DFT results

iridium disulfide (#62), at 300 K by DFT-r2SCAN → κL along a 13 W/m·K, lattice thermal conductivity κl in the b direction 46 W/m·K, LTC along the c-axis 16 W/m·K
BiGaSe3 (Ama2) by HSE06 with spin–orbit coupling → Seebeck coefficient Sa of the undoped material at 900 K -34 μV/K, undoped b-axis Seebeck coefficient at 900 K -665 μV/K, c-axis Seebeck coefficient αc (undoped, T = 900 K) -313 μV/K
V₂MgO₅ (#63) by r²SCAN+U → pressure derivative of the highest mode frequency 3.8 cm-1/GPa, −d ln ω_max/d ln V 0.41, smallest Gruneisen parameter of phonon modes at 50 cm-1 and above -2.4, modulus of volume elasticity 108 GPa
La₅B₄N₉ (#57), at 300 K by DFT-r2SCAN → κL 2.0 W/m·K, κL (isotopically pure) 2.0 W/m·K, lattice thermal conductivity of a polycrystal with 100 nm grains 1.6 W/m·K, thermal diffusivity of the lattice 0.94 mm²/s, CV 2.08 MJ/(m³ K), specific-heat-weighted anharmonic phonon linewidth in percent of frequency 2.2
MnFeP₂O₈ (#11) by r²SCAN+U and HSE06 → static εr 9.8
PdCa₂O₄ (#55), at 600 K by DFT-r2SCAN → κL 7.1 W/m·K, κL (isotopically pure) 7.2 W/m·K, lattice thermal conductivity of a polycrystal with 100 nm grains 5.4 W/m·K, thermal diffusivity of the lattice 2.3 mm²/s, CV 3.12 MJ/(m³ K), specific-heat-weighted anharmonic phonon linewidth in percent of frequency 2.4
B1 scandium monoselenide, at 600 K by DFT-r2SCAN → 3rd-order/2nd-order force ratio in percent for thermal displacements with classical statistics 28, 100 × τ_4ph⁻¹/τ_total⁻¹ for heat-carrying modes 30, percentage of lattice thermal conductivity from wave-like tunnelling 7
tin(IV) selenite (#14) by DFT-HSE06 → optical dielectric constant 3.21, n 1.79, refractive index anisotropy (Δn) 0.132, below-bandgap Fresnel reflectance 0.081, optical polarizability 13.7 Å³ per formula unit
Pb(SeO3)2 (P21/c), electrons by r²SCAN with spin–orbit coupling → maximum S²σ/τ at 300 K 8.8 ×10¹⁰ W/(m K² s), maximum S²σ/τ at 600 K 23 ×10¹⁰ W/(m K² s), maximum S²σ/τ at 900 K 37 ×10¹⁰ W/(m K² s)
ZnGaAlSe4 (I-4), at 600 K by DFT-r2SCAN → κL along a 4.1 W/m·K, lattice thermal conductivity κl in the b direction 4.1 W/m·K, LTC along the c-axis 5.1 W/m·K
Pd₅MgP (#123) by DFT-r2SCAN → Drude plasma frequency 4.2 eV, root-mean-square Fermi velocity 0.63 ×10⁶ m/s, density of states at the Fermi level for both spins 0.25 per eV per atom, electron–phonon coupling constant λ 0.18, transport electron-phonon coupling constant 0.18, median phonon energy weighted by α_tr²F(ω)/ω 16 meV
calcium scandium germanate (#230) by DFT-r2SCAN → ⟨ε∞⟩ 3.54
ZrAg₂BaS₄ (#23) by r²SCAN and r²SCAN+rVV10 (remark: signs depend on the cell's orientation) → ionic part of the EO coefficient r52 4.33 pm/V, ionic part of the EO coefficient r63 2.96 pm/V, ionic part of the EO coefficient r41 2.75 pm/V
CrAuSe₂ (#166) by r²SCAN and PBEsol+U → optical dielectric constant 11.8, ionic dielectric constant 0.98, n 3.44, refractive index anisotropy (Δn) 0.235, below-bandgap Fresnel reflectance 0.302, optical polarizability 16.8 Å³ per formula unit
MgAs2 (I4122) by DFT-r2SCAN → largest linear electro-optic coefficient 0.43 pm/V, maximum n³r 12.4 pm/V, maximum n³r/ε with ε along the applied field 1.00 pm/V
orthorhombic perovskite yttrium cobaltite by DFT-HSE06 → optical dielectric constant 5.61, n 2.37, refractive index anisotropy (Δn) 0.049, below-bandgap Fresnel reflectance 0.165, optical polarizability 7.41 Å³ per formula unit